Crystal, Symmetry, Functional, Remark, Total magnetic moment per atom [μB per atom]
rhombohedral Ni16Sn15GeO48, R3, hybrid DFT (HSE06), the magnetic order is undecided, 0.00
monoclinic GaCrO3, P2_1/m, r2SCAN+U+rVV10, -, 0.00
cubic Ti4CN3, Pm-3m, DFT-LDA, -, 0.00
cubic BaSrTi2O6, Fm-3m, DFT (r2SCAN), -, 0.00
monoclinic CsZnBr3, C2/c, r2SCAN+rVV10, -, 0.00
orthorhombic Na2MgBr2Cl2, Cmmm, r2SCAN+rVV10, -, 0.00
Ba3Sn4Bi, Cmcm, r2SCAN+rVV10, -, 0.00
Chevrel-phase Mo3S4, -, DFT (r2SCAN), -, 0.00